Calculated properties

- IrHfPtO₆ in P2₁/c, no. 14: r2SCAN E_form -1.75 eV per atom
- Nb₅Y₃S₁₃ in C2/m, no. 12, spin-restricted: r²SCAN+rVV10 E_form -1.72 eV per atom